Calculated properties

Formula & Space group & Functional & Carbon 2p occupation number per atom & Occupied C 2p band centre relative to the VBM [eV] & Oxygen 2p occupation number per atom & Occupied O 2p band centre relative to the VBM [eV] \\
\hline
C$_{18}$H$_{20}$N$_{2}$NiO$_{4}$ & P$\bar{1}$ & r²SCAN+rVV10 & 2.8 & -5.57 & 4.5 & -5.45 \\